First-principles data

Crystal	Symmetry	Case	Method	Remark	Result
cubic MgZr3N	No. 221	Bi on the Zr site, 1 in every 24 substituted	r²SCAN	-	lattice constant a 4.536 Å; mean distance from the doped site to its 2 nearest neighbours 2.410 Å; change in volume per atom 1.162 %
trigonal Ba3HfTi2O9	No. 164	neutral Ba vacancy (site 2 of 2), 30-atom supercell	HSE06	doubtful: the moment doesn't fit the electron count, so bands are partly filled on this k-mesh	computed widest gap near the Fermi level 2.279 eV; computed gap between filled and empty levels 0.000 eV; net spin moment of the cell 1 μB; largest spin moment on one atom 0.376 μB
hexagonal LaBr3 (0001)	No. 176	6.7 Å thick film	r²SCAN	-	ionization potential 6.80 eV
Cd4Zn2S5Te	P3m1	neutral Cd-on-Zn antisite (next to 4 S), 36-atom cell, from the pure elements	PBEsol	-	formation energy 0.04 eV
trigonal BaMo2O6	No. 162	-	HSE06	doubtful: it includes the strain energy of another functional's geometry	formation energy -2.24 eV/atom
tetragonal AlB2As3	No. 119	Cd on the Al site, 1 in every 9 substituted	r²SCAN	-	lattice constant a 3.546 Å; lattice constant c 15.85 Å; mean distance from the doped site to its 4 nearest neighbours 2.500 Å; change in volume per atom 0.440 %
tetragonal Ti5V3N2	No. 139	-	PBEsol	-	density 5.303 g/cm³; mean distance to the nearest neighbour 2.173 Å; lattice constant a 5.751 Å; lattice constant c 7.957 Å; mean distance from Ti to its 2 nearest neighbours 2.030 Å; mean distance from V to its 2 nearest neighbours 2.551 Å
orthorhombic Au4InSn2Sb	No. 25	-	r²SCAN	-	formation energy -0.09 eV/atom